First-principles data

Q: What does PBE+D3(BJ) give for Nb2Se3Te [P3m1] (P3m1 order with 20% unlike pairs)?
A: The a-axis lattice constant is 3.465 Å, the c-axis length is 12.42 Å, the mass per unit volume is 7.079 g/cm3 and the mean nearest-neighbor separation is 2.621 Å.

Task: estimate the r²SCAN result for Mg14AgSb [P-6m2] (-1% uniaxial strain along [0001]).
Answer: a-axis lattice constant 6.283 Å, c-axis length 10.12 Å, mass per unit volume 2.735 g/cm3, mean nearest-neighbor separation 3.074 Å, shortest Ag–neighbor distance in the first coordination shell 3.052 Å and maximum first-shell bond length around silver 3.142 Å

Task: estimate the r²SCAN result for SrCaTi2O6 [I-42m] (-1% uniaxial strain along [110]).
Answer: a-axis lattice constant 5.420 Å, c-axis length 7.867 Å, mass per unit volume 4.591 g/cm3, mean nearest-neighbor separation 2.057 Å, shortest Ca–neighbor distance in the first coordination shell 2.445 Å and maximum first-shell bond length around calcium 2.710 Å

Task: estimate the PBEsol result for ordered BaZr<sub>0.5</sub>Ti<sub>0.5</sub>O<sub>3</sub> [P4/mmm, tetragonal].
Answer: a-axis lattice constant 4.094 Å, c-axis length 8.117 Å, mass per unit volume 6.223 g/cm3, mean nearest-neighbor separation 2.168 Å and shortest distance between titanium and a neighbouring atom 1.933 Å

Task: estimate the PBE result for ScYAl2O6 [P-3m1] (-3% biaxial strain in the (0001) plane).
Answer: a-axis lattice constant 3.258 Å, c-axis length 11.92 Å, mass per unit volume 4.301 g/cm3, mean nearest-neighbor separation 1.941 Å, shortest O–neighbor distance in the first coordination shell 1.879 Å and maximum first-shell bond length around oxygen 1.886 Å

Task: estimate the r²SCAN result for ordered Hf<sub>0.25</sub>Zr<sub>0.5</sub>Ti<sub>0.25</sub>O<sub>2</sub> [I-4, tetragonal].
Answer: a-axis lattice constant 5.028 Å, c-axis length 10.44 Å, mass per unit volume 6.758 g/cm3, mean nearest-neighbor separation 1.973 Å, shortest O–neighbor distance in the first coordination shell 1.856 Å and maximum first-shell bond length around oxygen 2.216 Å

Q: What does PBE give for MgCdZnS<sub>3</sub> [P3m1, trigonal]?
A: The a-axis lattice constant is 4.016 Å, the c-axis length is 9.904 Å, the mass per unit volume is 3.580 g/cm3 and the mean nearest-neighbor separation is 2.430 Å.

Q: What does PBEsol give for KYCrO<sub>3</sub> [Imm2, orthorhombic] (remark: not the ground state)?
A: The a-axis lattice constant is 3.392 Å, the cell length b is 3.813 Å, the c-axis length is 12.21 Å, the mass per unit volume is 4.797 g/cm3 and the mean nearest-neighbor separation is 2.066 Å.